## C<sub>4</sub>H<sub>14</sub>I<sub>2</sub>CoN<sub>2</sub>O<sub>6</sub> [#14]
PBEsol results
density: 2.389 g/cm^3
⟨d<sub>NN</sub>⟩: 1.196 Å
a: 9.600 Å
unit cell dimension b: 7.208 Å
lattice parameter c: 11.95 Å
lattice angle β of the conventional cell: 123.0 °

## PtIr [#141]
MS-B86bl results
D(E) averaged from about 0.2 eV below to about 0.2 eV above E<sub>F</sub>: 1.087 states/eV per atom
mean Fermi velocity ⟨v<sub>F</sub>⟩: 4.627 10⁵ m/s